gas-phase reaction AgCl(PMe3) → AgCl + PMe3 by r2SCAN-D4//PBE0-D3(BJ) (remark: not checked against measurements) => BDE at 298 K 198.0 kJ mol⁻¹
the gas-phase reaction AlMe2(OiPr) → AlMe(OiPr) + Me by CCSD(T)//PBE0-D3(BJ) (remark: not checked against measurements) => BDE at 298 K 344.8 kJ mol⁻¹
gas-phase reaction SiMe(NH2)3 → Si(NH2)3 + Me by CCSD(T)//PBE0-D3(BJ) => BDE at 298 K 393.1 kJ mol⁻¹
the gas-phase reaction ReMe(CO)5 → ReMe(CO)4 + CO by CCSD(T)//PBE0-D3(BJ) (remark: not checked against measurements) => BDE at 298 K 151.9 kJ mol⁻¹
gas-phase reaction Sn(OH)2 → Sn(OH) + OH by CCSD(T)//PBE0-D3(BJ) (remark: not checked against measurements) => BDE at 298 K 400.8 kJ mol⁻¹
gas-phase reaction Sr(Me-amd)2 → Sr(Me-amd) + Me-amd, Me-amd: N,N'-dimethylacetamidinato by ωB97M(2)//PBE0-D3(BJ) (remark: not checked against measurements) => BDE at 298 K 392.3 kJ mol⁻¹
gas-phase reaction NiI2 → NiI + I by ωB97M(2)//PBE0-D3(BJ) (remark: spin-orbit coupling is treated only roughly) => BDE at 298 K 221.6 kJ mol⁻¹
the gas-phase reaction SiCl2(OiPr)2 → SiCl2(OiPr) + OiPr by ωB97M(2)//PBE0-D3(BJ) (remark: not checked against measurements) => BDE at 298 K 513.9 kJ mol⁻¹
gas-phase reaction TaCl4(iPr-amd) → TaCl4 + iPr-amd, iPr-amd: N,N'-diisopropylacetamidinato by ωB97M(2)//PBE0-D3(BJ) (remark: not checked against measurements) => BDE at 298 K 408.6 kJ mol⁻¹
gas-phase reaction HfF3(OH) → HfF2(OH) + F by CCSD(T)//PBE0-D3(BJ) (remark: not checked against measurements) => BDE at 298 K 673.6 kJ mol⁻¹
gas-phase reaction Si(NEt2)(OMe)3 → Si(NEt2)(OMe)2 + OMe by CCSD(T)//PBE0-D3(BJ) (remark: not checked against measurements) => BDE at 298 K 518.0 kJ mol⁻¹
gas-phase reaction GaCl(NMe2)2 → Ga(NMe2)2 + Cl by r2SCAN-D4//PBE0-D3(BJ) (remark: not checked against measurements) => BDE at 298 K 430.6 kJ mol⁻¹